Simulation summary

* SiHMe3 adsorbed on β-Si3N4(0001) with 6.0 OH and 6.0 NH per nm², coverage 0.67 per nm², intact: ωB97M-V//r2SCAN+rVV10 (remark: not checked against measurements; the surface is metastable, as it has a lower form) adsorption energy, defined as E(adsorbate/surface) − E(surface) − E(free adsorbate) -0.64 eV
* underdense amorphous InGaZnO4 of density 4.75 g/cm³, O atom (bonded to 2 Ga and 1 Zn; 2.99 Å from the defect) at an O vacancy (charge 0; the missing O was bonded to 3 In and 1 Ga; nearest metals In at 1.6 Å, In at 2.2 Å, In at 2.5 Å, Ga at 2.6 Å and Zn at 3.4 Å): LAK on r2SCAN geometries (remark: such values missed their lab check; a learned potential made the glass; the sign means little, as η is near 1) ¹⁷O C_Q 4.62 MHz
* Si(100)-(2×1):H with H–Si–Si–H dimers, Al atom (in C5H13AlO; bonded to O and 2 C, and to Si of the surface) of reacted AlMe2(OiPr) (inserted into a surface Si-Si bond), coverage 0.85 per nm²: HSE06 ΔSCF on r2SCAN+rVV10 geometries (remark: its lab check passed, but had no case like this; its calibration, in a metal, may not carry over; other products may be lower) Al 2p3/2 core-level binding energy (CLBE, from the surface's pre-adsorption vacuum level, aligned to one measured peak) 77.33 eV
* thermal atomic layer deposition of RhSi on Si-terminated MnP-type RhSi(011) (b < a < c) using Rh(acac)3 followed by SiH2Cl2, doses: 10 Pa for 2 s then 100 Pa for 10 s, with 5 s purges, acac: acetylacetonate: a mean-field microkinetic model on r2SCAN+rVV10//rev-vdW-DF2 (worse than guessing on published processes) (remark: this model missed its lab check; growth from the precursor alone may be false; the model has no sink for the precursor's carbon, so any that stays limits growth; some by-products' volatility is assumed; self-limited growth, with solid SiO2 favoured) net Rh atom uptake per ALD cycle at 400 °C 1.6 atoms/nm², net Si atom uptake per ALD cycle at 400 °C 1.7 atoms/nm²
* slab model of the orthorhombic Pca21 HfO2 (001) surface (free-standing, 6 cation layers), polar axis c, at -1.5% biaxial strain, with 1 × (OH⁻ added on the positive face and H⁺ added on the negative face) per 25 Å² cell: one-shot HSE06 on r2SCAN+rVV10 orbitals and geometries (remark: not checked against measurements; rough, as the bare film leaves this phase) formation energy per pair of surface charges from the clean film and H2O (negative when energetically favoured) -0.170 eV
* atomic N adsorbed on bare NiSi(010), in the setting Pnma, whose b is the shortest axis, coverage 0.89 per nm²: RPA@PBEsol//r2SCAN+rVV10 (remark: not checked against measurements; the thin slab distorts; the surface is metastable, as it has a lower form) adsorption energy, defined as E(adsorbate/surface) − E(surface) − E(free adsorbate) -5.62 eV
* CH3 on Ru(0001) with every fcc hollow filled by H, coverage 0.99 per nm², intact: rev-vdW-DF2 (remark: at best metastable, as a reacted form is lower in r2SCAN+rVV10) shortest C(adsorbate)-Ru(surface) bond length 2.23 angstrom
* methylated a-SiO2 (SiOCH model) with 2.8 Si-CH3 and 1.4 OH per nm², reaction triazole → C2H2N3* + H* (by N-H scission, opening one of the surface's Si-O bonds; triazole = 1,2,4-triazole), 1.45 nm² cell: HSE06-D3(BJ)//r2SCAN+rVV10 (remark: not checked against measurements; one patch of a glass that a learned potential made; the slab may have a lower form) energy of the adsorbed products relative to the separated reactants 0.43 eV
* adsorbate-free Mo(110) surface, ordered monolayer of the phosphonic acid C8H19O3P (R-PO(OH)2 → RPO3* + H2, R = octyl), 4.09 molecules per nm², 2 per cell: rev-vdW-DF2 (remark: this kind of calculation missed its lab check; such changes were mostly too negative) ΔΦ -1.33 eV
* electron-impact fragmentation of PbF2 gas into the cation PbF⁺ and the atomic anion F⁻: ωB97M-V//ωB97X-D3(BJ) (remark: not checked against measurements) 0 K thermochemical threshold energy 8.61 eV
* gaseous FeCpMe(CO), name: carbonyl(cyclopentadienyl)(methyl)iron: ωB97M-V//ωB97X-D3(BJ) Fe 3d contribution to the orbital occupied by the extra electron at the optimized anion geometry 84 %, C 2p contribution to the orbital occupied by the extra electron at the optimized anion geometry 8 %, Fe 4s contribution to the orbital occupied by the extra electron at the optimized anion geometry 6 %, excess-electron orbital RMS radius (optimised anion) 1.2 angstrom